Calculated properties

crystal; symmetry; functional; niobium 4d occupation number per atom; mean energy of the filled niobium 4d states measured from the valence band edge [eV]; fluorine 2p occupation number per atom; mean energy of the filled fluorine 2p states measured from the valence band edge [eV]
tetragonal Li₂SrNbF₈; I4̄; r2SCAN; 2.5; -5.35; 5.7; -6.08